First-principles data

[r2SCANh] Ca8Cr7SbF40 [#2]: r²SCANh bandgap Eg = 3.81 eV
[r2SCAN+rVV10] Tl3TaSe2S2 [#42], (0 1 0) surface: electron affinity (semilocal DFT) = 2.97 eV, semilocal ionisation potential IP = E_vac − EV = 5.02 eV
[r2SCAN] Co7Ni5 [#25] (remark: 59% if the elements aren't told apart): fractional area of the dominant set of symmetry-equivalent faces on the Wulff polyhedron = 33 %
[r2SCAN] Hf7As4 [C2/m]: volume per atom = 19.1 Å3/atom
[r2SCAN] Sr7Al12WO24Se2 [#8]: ΔHf = -3.05 eV atom⁻¹
[r2SCAN, from the Fermi surface] Pa2SnSb3 [P-4m2]: directionally averaged Drude plasma energy = 3.00 eV
[the study of doping limits (r2SCAN, against HSE06's band edges)] K2SrZn2O4 [Pnna]: VBM-referenced Fermi energy at the hole-doping limit = 0.98 eV, n-type Fermi-level limit below EC = 1.31 eV
[r2SCAN+U] BaMn3O6 [#14]: theoretical density = 5.12 g cm⁻³, decomposition energy ΔEd (compound minus competing phases) = 29 meV atom⁻¹
[r2SCAN] Ba5Si2N6 [#19]: K0 = 68 GPa
[r2SCAN] L21 ScCu2Al: total magnetic moment per atom = 0.00 Bohr magnetons per atom
[r2SCAN] InAs2Se6 [#15]: volume per atom = 33.0 Å3/atom
[r2SCAN+rVV10] Sr3B2S6 [#15]: ΔHf = -1.63 eV atom⁻¹
[r2SCAN+rVV10] CoTe [P63/mmc]: ΔHf = -0.06 eV atom⁻¹; vs observed: formation enthalpy -37.6 kJ/mol (NiAs type, 298 K)
[LDA against the same mixture relaxed again] Sc2ZnN [#63], compare: mixture: ΔE_LDA vs. competing-phase mixture = 14 meV atom⁻¹
[r2SCAN] GdNi3AlB [#191], (20-21) surface: surface energy γ = 1.88 J/m2
[r2SCAN] MoAs2O7 [#14]: K0 = 21 GPa
[r2SCAN] WSb2O6 [#2], (1 -1 0) surface: ionization potential (IP) = 6.63 eV
[a search for surface states (r2SCAN)] Sc2In4O9 [#165] (remark: may differ on a face or cut of like energy): calculated intrusion of empty surface bands into the bulk gap = 0.11 eV, calculated intrusion of filled surface bands into the bulk gap = 0.23 eV, calculated energy range of the band gap covered by surface states = 0.33 eV
[r2SCAN+rVV10] Be2TeSe [#122]: elongation of the equilibrium crystal habit = 1, flatness of the Wulff polyhedron = 1, fractional area of the dominant set of symmetry-equivalent faces on the Wulff polyhedron = 67 %, area-weighted mean surface energy from the Wulff construction = 0.62 J/m2, energy of formation of a 5 nm nanocrystal = -0.574 eV atom⁻¹, sphericity Ψ of the equilibrium particle shape = 0.905
[r2SCAN+rVV10] Ga2V3O8 [#166]: calculated energy gap = 0.00 eV
[r2SCAN] TcNi2 [#71], (0 1 3) surface, non-spin-polarized: vacuum work function = 5.11 eV
[r2SCAN+U] MgNiGe2O6 [#15]: K0 = 139 GPa
[r2SCAN+rVV10] α-Ti [P63/mmc], (10-13) surface: surface energy γ = 2.41 J/m2; vs observed: Ti (P63/mmc): mean surface energy 1.7 J/m²
[r2SCAN] PbLaO [P4/nmm], (102) surface: r²SCAN adsorption energy E_ads of molecularly adsorbed NH3 = -0.85 eV